First-principles data

Mg6SeTe5 (Cmmm) by HSE06@PBE → theoretical VBM–CBM gap 1.2 eV
hexagonal Sc₂Ta₂Al₃ (P6/mmm) by DFT (PBE) → DOS within ~0.2 eV of E_F 0.580 states/eV per atom
monoclinic Co₂NiCu (Cm) by EAM (force field) → bulk modulus B_0 165 GPa
tetragonal Al₂Cu (I4/mmm) by SevenNet-l3i5 (machine-learned potential) (remark: without LO-TO splitting) → highest phonon wavenumber at q = 0 (without LO–TO splitting) 290 cm⁻¹